Calculated properties

compound  space group  case  theory  remark  result  experimental value
gaseous V(NMe2)2⁻  -  quintet, anion of: bis(dimethylamido)vanadium  ωB97X-D3(BJ)  a ground state's spin is unsure  V partial atomic charge (Hirshfeld) -0.09 e; Hirshfeld fragment charge of each dimethylamide ligand -0.46 e; Hirshfeld ρ_s(V) 3.73; Hirshfeld spin population of each N(CH₃)₂ group 0.14  -
RhCl(CO)2(a) → Rh(CO)2(a) + Cl(a) on the Rh(111) surface with a preadsorbed boron density of 23.8 atoms/nm²  -  A = 1.01 nm²  r²SCAN+rVV10//rev-vdW-DF2  the same calculation in rev-vdW-DF2 missed its lab check on clean surfaces' barriers; the surface itself rearranges; an adsorbed state may be short-lived; it may split as it lands; the layer has a lower arrangement that the search missed; the barrier may be too high, as the path starts above the reactants' lowest state; the saddle has no imaginary mode on a rigid slab; the layer rearranges into a lower form than its reference; the slab's lower magnetic state isn't used  barrier height from the adsorbed reactant to the transition state 0.44 eV  -
unsupported 8-cation-layer (011) slab cleaved from ferroelectric o-HfO2 (Pca21)  -  P along [001], double-sided H2O adsorption (1 per face) with 1 H⁺ removed at P+ and re-adsorbed at P−, all per 37 Å² cell  PBEsol on r²SCAN+rVV10 geometries  not checked against measurements; rough, as the bare film leaves this phase  change in total energy per cell when the adsorbate-free film takes up H2O (negative if stabilizing) -2.603 eV  -
Pca2_1 HfO2:Si with 6.25% Si on the cation sublattice and 1.56% uncompensated O vacancies on the O sublattice  -  all stresses relaxed to zero, one SQS model Hf30Si2O63, homogeneous (not domain-wall) switching with polar and spacer layers swapped  r2SCAN  the same calculation in r2SCAN+rVV10 missed its lab check; another path to the same state is lower; real films switch at far lower fields  ideal coercive field from the steepest point of the switching energy profile, forward 9.6 MV/cm; theoretical intrinsic coercivity from the steepest slope of the polarization-reversal path, backward 5.8 MV/cm  -
quartz (silicon(IV) oxide)  P3_221, no. 154  K–C defect pair (K_i–C_Si), in the q = +1 charge state  r2SCAN  -  O Bader charge (one atom, 3.1 Å from the defect center) -1.62 e; O Bader charge (one atom, 3.2 Å from the defect center) -1.61 e; Si Bader charge (one atom, 3.5 Å from the defect center) 3.24 e; Si Bader charge (one atom, 3.6 Å from the defect center) 3.24 e; mean Bader charge on 2 O atoms at 3.8 Å from the defect centre -1.62 e; Si Bader charge (one atom, 4.5 Å from the defect center) 3.23 e  -
Mo(110), with half a layer of O in threefold hollows (2×1)  -  reaction MeOH → OMe* + H* (dissociative adsorption), 1.12 nm² cell  transition-state theory on rev-vdW-DF2//r²SCAN+rVV10  r2SCAN+rVV10 missed its lab check on barriers  log10 k (s⁻¹) for barrier crossing from the adsorbed state, 100 °C 10.3; log10 k (s⁻¹) for barrier crossing from the adsorbed state, 200 °C 10.9; log10 k (s⁻¹) for barrier crossing from the adsorbed state, 300 °C 11.2; log10 k (s⁻¹) for barrier crossing from the adsorbed state, 400 °C 11.5  -
dissociative electron attachment to gas-phase TeCl(SH) forming SH⁻ and TeCl  -  -  ωB97M-V//ωB97X-D3(BJ)  not checked against measurements  thermochemical reaction threshold ΔE(0 K) -0.08 eV  -
monoclinic strontium titanium trioxide  Cc, no. 9  -  HSE06 on r²SCAN+rVV10 geometries  its symmetry isn't settled  calculated band-gap energy 3.49 eV  SrTiO3 (perovskite): band gap = 3.2 eV (indirect, approximate)
the reactant complex of the gas-phase reaction HfI4 + Si(NH2)4 → Hf(NH2)I3 + SiI(NH2)3  -  singlet; second reactant: a molecular model of an amino group; surface modeled: silicon nitride  PW6B95-D3(BJ)//ωB97X-D3(BJ)  not checked against measurements  ΔH(298 K) relative to separated reactants -166.1 kJ/mol  -
cubic Li2AgIn  F-43m, no. 216  at the r2SCAN equilibrium geometry  r²SCAN + Boltzmann transport with a constant mean free path  this method missed its lab check  apparent Hall density at T = 295 K based on the magnitude of the average R_H 9.40 ×10²² cm⁻³; μ_H(295 K) per nm of mean free path 0.679 cm²/(V s)  -
monoclinic ordered In0.125Al0.875N  Cm, no. 8  Bi at the Al position, ordered alloy, substitution at a 2a site surrounded by 4 nitrogen atoms on average 1.91 Å away, with bismuth and aluminum chemical potentials of -0.17 and -3.06 eV referenced to the pure elements  r²SCAN with HSE06 band edges  the defect may not keep this charge in a larger cell; not checked against measurements  E_f(q = -2, E_F = E_VBM) 13.31 eV  -
Cl⁺ fragment ion production via e⁻ + InCl3(PH3) → InCl2(PH3) + Cl⁺ + 2e⁻ in the gas phase  -  -  ωB97M-V//ωB97X-D3(BJ)  not checked against measurements  thermochemical reaction threshold ΔE(0 K) 16.92 eV  -
wurtzite AlN with B on 25% of the cation sites, with the dopants confined to every second basal plane  -  stress-free, Al36B12N48 cell, single domain  LDA  the same calculation in r2SCAN+rVV10 missed its lab check  d33 5.2 pm/V; d31 -2.1 pm/V; d15 -2.7 pm/V; piezoelectric strain coefficient d33,f of a laterally clamped film, along c 3.90 pm/V  -
amorphous HfSiO4  -  one N2 molecule, at one cell's lowest site, centred 2.97 Å from the nearest atom of the undisturbed glass, closest contact N to O 2.84 Å  rev-vdW-DF2 on r²SCAN+rVV10 geometries  not checked against measurements; a learned potential made the glass  E_sol (vs. free gas, < 0 if bound) -0.26 eV  -
reaction [GaF4(H2O)2]⁻ (octahedral, singlet) → [GaF4(H2O)]⁻ (trigonal bipyramidal, singlet) in water  -  balanced with H2O(l)  LC-ωPBE-D3(BJ)/SMD//B3LYP-D4 with no outer waters  not checked against measurements  Gibbs energy change under standard-state conditions at 25 °C -10.8 kJ/mol  -
MeSH adsorbed on hydroxylated monoclinic ZrO2(-111), with 4.5 bridging OH per nm²  -  coverage 0.75 per nm², reacted: split into CH3S (on Zr) and H (on O), 1 S-H bond opened  RPBE-D3//r²SCAN+rVV10  not checked against measurements; other products may be lower  E_ads for reactive adsorption from the gas phase (negative if exothermic) -0.91 eV  -
tetragonal Os2Al3  I4/mmm, no. 139  atomic site-swapping disorder, long-range order parameter 0.00, where 1 is ordered and 0 random, begun with parallel moments  r²SCAN on PBEsol geometries  the lattice partly rebuilt itself on relaxing; a cell changed shape, which a film might not allow; this functional tends to overestimate metals' moments  mean absolute value of the on-site magnetic moments m_i 0.00 μ_B; maximum absolute atomic magnetic moment 0.17 μ_B  -
NH3-aided aqueous reaction of water with the SiO2 model cluster SiF3-OSiH3 that breaks the Si–O bond  -  1 M etchant, 3 more waters treated explicitly, associative channel  PBE0-D3(BJ)/SMD//B3LYP-D4  this method missed its lab check; in ωB97M-V/SMD it lies below a neighboring minimum, so is no barrier from that side  Gibbs energy ΔG at 25 °C of transition state 2 (2 hydrogen transfers) referenced to infinitely separated reactants -0.9 kJ/mol; Gibbs energy change from the separated reactants to the fifth transition state (Si–O bond rupture) at 25 °C 9.5 kJ/mol  -
near-surface N out-diffusion in Ru(0001)  -  3 N adatoms per cell (5.2 nm⁻²), the most weakly bound one resurfacing from its preferred site at most 2.15 Å deep to its preferred surface site while the rest remain adsorbed  BEEF-vdW on rescaled rev-vdW-DF2 geometries  not checked against measurements  ZPE-uncorrected overall barrier 0.89 eV  -
holes self-trapped as a peroxide in the +2 charge state in amorphous gallium zinc oxide (Ga:Zn atomic ratio 5:1)  -  on atoms within a few Å of an O site at the top of the valence band, originally bonded to Zn at 1.89 Å, Ga at 1.90 Å, Zn at 1.95 Å, Fermi level at the conduction band minimum, against the perfect film  HSE06  a learned potential made the glass; not checked against measurements, and a related check on crystals missed; one site in one model  formation energy in charge state +2 5.00 eV  -
gas-phase reaction Co(EtCp)2 + NH3 → Co(EtCp)(NH2) + EtCpH  -  -  ωB97M-V//PBE0-D3(BJ)  not checked against measurements; a ground state's spin is unsure  enthalpy change of the reaction at 298 K 125.3 kJ/mol; reaction free energy at 298 K and 1 bar 103 kJ/mol; reaction free energy at 500 K and 1 bar 88 kJ/mol; reaction free energy at 700 K and 1 bar 73 kJ/mol  -
gaseous PtCl2⁺  -  cation of: platinum dichloride  ωB97M-V//ωB97X-D3(BJ)  -  ground state multiplicity M 4  -
otherwise hydrogen-terminated Si(001) 2x1 surface  -  reaction Ga(CH3)3(g) → Ga(CH3)2* + CH3* (dissociative adsorption) at neighbouring atoms of two dimers in one row (bare Ge and bare Ge), surface supercell of 2.36 nm²  r²SCAN+rVV10  this method missed its lab check on barriers; no saddle was found  activation barrier relative to the start of the reaction pathway 0.00 eV  -
monoclinic Al8Mo3  C2/m, no. 12  Al excess of 0.2 at.%, monoclinic cell setting with β = 101°  r²SCAN + dilute-defect thermodynamics  this method missed its lab check on diffusion in compounds; a lower path may exist  apparent a-axis diffusion activation energy at 300 °C, Mo antisite–vacancy complex mechanism, formation plus migration 8.01 eV; apparent activation energy of a-axis diffusion by the Mo interstitial mechanism at 300 °C, including defect formation and migration 8.18 eV  -